Formula & Space group & Method & Remark & Formation energy [eV per atom] \\
\hline
Fr2NaBiH2F4 & I4/mmm & r2SCAN+D3(BJ) & - & -1.89 \\
TaNbGe2Si2 & C2/m & SOGGA & - & -0.50 \\
YOsGe3 & I4mm & RPA@r2SCAN & doubtful: it includes the strain energy of another functional's geometry & -0.39 \\
Bi4Se4I3Cl & Cm & rVV10 & - & -0.63 \\